Computed values

## amorphous In-Ga-Zn oxide (In:Ga:Zn = 3:1:1), O atom (bonded to 3 In and 1 Zn; to 3 In without the defect; 3.39 Å from the defect) at interstitial H (charge +1; as a hydroxyl; nearest metals In at 2.6 Å, Ga at 2.7 Å, In at 2.7 Å, In at 2.8 Å and In at 2.8 Å)
HSE06 on r2SCAN geometries results
remark: such values missed their lab check; a learned potential made the glass
¹⁷O quadrupole coupling C_Q (eQV_zz/h): -2.97 MHz

## aqueous cleavage of the Si-N bond of Si(OSi(OH)3)(OH)2-NHSiH3 (a cluster model of nitride with silica on it) by OH⁻ with N(CH3)4⁺, 3 further explicit waters, etchant at 1 mol/L, its parts already together, associative path
PBE0-D3(BJ)/SMD//B3LYP-D4 results
remark: this method missed its lab check; ωB97M-V's Si-N barriers are far below those from measured etch rates
Gibbs free energy barrier at 25 °C (largest rise from the reactants or any preceding minimum): 51.2 kJ mol⁻¹
per-bond log10 TST rate (rate in s⁻¹) for 1 M preassociated etchant at T = 25 °C: 3.8

## TiN(001)/m-ZrO2(010)/TiN(001) stack with 5.5 extra O atoms per nm², O atom (bonded to 1 B at 1.35 Å, 1 Zr at 1.97 Å and 1 Ti at 2.13 Å; bonded to the added B; 1.7 Å into the monoclinic ZrO2(010) from the electrode's outer plane) at interstitial B (1.2 Å outside the electrode's outer plane) in a stack
LAK ΔSCF on r2SCAN geometries results
remark: atoms' shifts narrowly missed their lab check; one small model of the interface; includes a wider rearrangement of the stack
change in the same atom's O 1s binding energy on introducing the defect: 1.89 eV

## amorphous oxide of Ga and Zn in the atomic ratio 5:1, Ga atom (neighbours O at 1.83, 1.84 and 1.91 Å; H at 1.55 Å; nearest metal Ga at 2.98 Å; 1.55 Å from the defect) at interstitial H (charge -1; as H on metal; nearest metals Ga at 1.6 Å, Zn at 2.2 Å, Zn at 2.8 Å, Ga at 2.9 Å and Ga at 3.0 Å)
DFT (r2SCAN) results
remark: not checked against measurements; a learned potential made the glass; usually not the lowest form at this charge; without the cell's charged background, about 0.2 eV higher per unit of positive charge; with the core hole its sign may differ
initial-state Ga 1s core-level binding energy shift relative to the Ga average in the defect-free film: 0.05 eV
change in the atom's initial-state Ga 1s binding energy on introducing the defect: -0.18 eV

## hydroxylated monoclinic HfO2(001) (bridging OH density 7.6 nm⁻²), band of the antisymmetric Mo-O stretch of O bonded to two Hf and Mo (mixed with the skeletal bend at Hf bonded to seven O; skeletal bend at Mo bonded to five O; the higher in wavenumber of 2 such; one mode per cell) at the reacting site after the step O-H* + O-MoO2Cl* → (O)2MoO2* + HCl (earlier: MoO2Cl2 binds at O-H and loses Cl as HCl), 1.1 nm² cell
r2SCAN+rVV10 results
remark: such values missed their lab check in r2SCAN+rVV10; the product may have lower forms; less sure, as it couples to atoms that were held
ω_harm: 650 cm⁻¹
harmonic vibrational frequency upon H-to-D isotopic substitution: 654 cm⁻¹

## OH-terminated m-ZrO2(-111) (4.5 bridging OH nm⁻²), surface O atom (bonded to H and Zr; accepting an H bond from O; 0.4 Å above the adsorbate-free surface's top heavy atom) beside intact adsorbed MeSO3H, coverage 0.75 per nm²
PBEsol ΔSCF on r2SCAN+rVV10 geometries results
remark: its lab check passed, but had no case like this; at best metastable, as a reacted form is lower; a bond of the surface opens
O 1s binding energy (referenced to the vacuum level of the adsorbate-free surface, calibrated to one measured line): 535.46 eV
XPS chemical shift of O 1s from the substrate component: 0.63 eV

## In-Ga-Zn oxide (amorphous, 2:1:2 metal atomic ratio), In atom (neighbours O at 2.08, 2.13, 2.16, 2.17 and 2.19 Å; nearest metal Ga at 3.07 Å; 2.22 Å from the defect) at an O vacancy with one H 3.3 Å away (charge 0; as H on metal; the missing O was bonded to 1 In, 1 Ga and 1 Zn; the metals nearest to the vacant site are In at 1.7 Å, Zn at 2.1 Å, In at 2.2 Å, Ga at 3.4 Å and In at 3.5 Å)
LAK on r2SCAN geometries results
remark: a learned potential made the glass; this form is never the stable one in HSE06
atomic s spin population ρ_s in the PAW sphere: 0.010 electrons
n_p↑ − n_p↓ within the atomic PAW sphere: 0.016 electrons
d component of the site-projected spin magnetisation (PAW sphere): 0.010 electrons

## GaP, Zr dopant on a Ga site, charge -1, spin 1, about Td symmetry, nucleus: Ga with 4 P at 2.33 to 2.37 Å, 3.91 Å from the atom with the most spin, mean of 12 alike
hybrid DFT (HSE06) results
remark: the isotropic part lacks core polarization
A_iso(⁶⁹Ga): 115 MHz
dipolar hyperfine coupling T(⁶⁹Ga) (A∥ = A_iso + 2T): 1.86 MHz

## single O atom inserted into amorphous W39Si23N38, in one cell, at the highest saddle of the easiest endless path, with nearby atoms Si 1.78, Si 1.89, W 2.44 Å away, without zero-point energy
DFT (r2SCAN) results
remark: not checked against measurements; for H in metallic glasses such barriers are mostly above the measured ones; a learned potential made the glass
activation energy Q_p for permeation from gaseous triplet O2 on a per-atom basis: -0.83 eV
diffusion barrier: 3.57 eV

## (CH3)3CNH2 adsorbed on Ru(0001) precovered with 5.9 CH3 per nm², 1.02 nm² cell
rev-vdW-DF2 results
Bader net charge Q_ads: 0.09 e
work function shift upon adsorption: -0.37 eV
maximum harmonic vibrational wavenumber of the adsorbate: 3430 cm⁻¹

## O vacancy decorated with 2 H atoms in the interfacial region of HfSiO4 on Si(001), 0.4 Å into the amorphous HfSiO4 from interface 1, the upper (001) face of Si against HfSiO4
DFT (r2SCAN) results
remark: one site in one model; the passivant doesn't stay bonded at the defect; not checked against measurements
binding energy (positive if bound) relative to 2 separate atoms of interstitial H 7.6 Å into the amorphous HfSiO4 (Fermi level at mid-gap of Si): 1.25 eV
binding energy (positive if bound) relative to 2 separate atoms of interstitial H 7.6 Å into the amorphous HfSiO4 (Fermi level at the CBM of Si): 0.49 eV

## In-Ga-Zn oxide (amorphous, 3:1:2 metal atomic ratio), Ga atom (bonded to 4 O; 3.66 Å from the defect) at an O vacancy holding two H (charge +2; as one H on metal and a hydroxyl; the missing O was bonded to 1 In and 2 Zn; nearest metals Zn at 1.9 Å, Zn at 2.0 Å, In at 2.1 Å, In at 3.3 Å and Ga at 3.4 Å)
LAK on r2SCAN geometries results
remark: such values missed their lab check; a learned potential made the glass
⁷¹Ga quadrupolar coupling constant C_Q: -9.8 MHz

## anatase (TiO2), Sc dopant on a Ti site, charge 0, spin 1/2, about C2v symmetry, nucleus: Sc with 6 O at 2.03 to 2.24 Å, part of the defect, 2.24 Å from the atom with the most spin
PBEsol on HSE06 geometries results
remark: a lower, rearranged state exists
site spin magnetisation (Voronoi-cell integration): -0.003 electrons

## reaction HMe-amd* → Me-amd* + H* on Al-terminated NiAl(100), HMe-amd: N,N'-dimethylacetamidine, Me-amd: N,N'-dimethylacetamidinate
harmonic transition-state theory on rev-vdW-DF2 results
remark: this method missed its lab check on barriers
log10 of the forward rate constant in s⁻¹ at 200 °C: 4.4
log10 of the forward rate constant in s⁻¹ at 300 °C: 6.0
log10 of the forward rate constant in s⁻¹ at 400 °C: 7.2
log10 of the reverse reaction rate per site in s⁻¹ at unit coverages and 300 °C: 1.6
log10 of the reactive sticking probability at 300 °C: 0.0

## the gas-phase oxidative addition Rh(hfac)(CO)2 + SiH2Cl2 → RhH(SiHCl2)(hfac)(CO)2, hfac: hexafluoroacetylacetonate
r2SCAN-D4//ωB97X-D3(BJ) results
remark: the same calculation in ωB97M-V missed its lab check on transition metals' reaction enthalpies
Δ_rH(298 K): -16.0 kJ mol⁻¹

## hexagonal La2O3, C dopant on a La site, net spin 1 μB at charge 0 and 0 μB at charge -1, in a metastable form at charge 0
HISS results
remark: it has rearranged away from the named sites; one charge is never the lowest (negative U); one vibration describes it poorly; such values missed their lab check
HR factor, q = 0, starting at the q = -1 geometry: 59
ħω_eff, charge state q = 0, along the 0/-1 configuration coordinate: 33 meV
HR factor, q = -1, starting at the q = 0 geometry: 42
ħω_eff, charge state q = -1, along the 0/-1 configuration coordinate: 47 meV